Simulation summary

AM05 gives antimony on the silicon site in monoclinic GeSi$_{2}$C$_{2}$Sn in Cm (site fraction 1/10) a density of states within about 0.4 eV of the Fermi level of 0.254 states/eV per atom.